Calculated properties

monoclinic zirconia, Te replacing O (TeO), charge -1, spin 1/2, on the O site with 3 Zr at a mean 2.09 Å, about C1 symmetry, nucleus: Zr with 6 O at 2.11 to 2.26 Å and 1 Te at 2.60 Å, with the most spin; r²SCAN on HSE06 geometries (remark: hardly checked against measurements for such a metal; much of the isotropic part may be the PAW potential's error; the isotropic part is numerically unsure by about 3 MHz; the orbital term is left out, and may be large; the isotropic part lacks core polarization; in a test radical the isotropic part was over 25% off the all-electron value); isotropic hyperfine parameter a for zirconium-91: 45.0 MHz
ordered Hf₀.₅Zr₀.₅O₂ [Pc, #7], Ta–Sr complex (TaHf–SrHf), polar orthorhombic phase, Hf and Zr in alternate (001) planes, charge -2, spin 1/2, about C1 symmetry, nucleus: Zr with 7 O at 2.07 to 2.23 Å, 3.44 Å from the atom with the most spin; PBEsol on HSE06 geometries (remark: hardly checked against measurements for such a metal; the isotropic part is numerically unsure by about 3 MHz; the isotropic part lacks core polarization); isotropic hyperfine parameter a for zirconium-91: -6.97 MHz